Computed values

When B2 TiCu [Pm-3m, #221] (started as P4/mmm) is calculated with DFT (PBEsol) (remark: doubtful: it includes the strain energy of another functional's geometry), the energy difference ΔE with respect to the P-6m2 phase is -130.4 meV per atom.
We ran rVV10 on β-gallium selenide (remark: doubtful: it includes the strain energy of another functional's geometry) and found that its energy difference ΔE with respect to the P-6m2 phase is 0.85 meV per atom.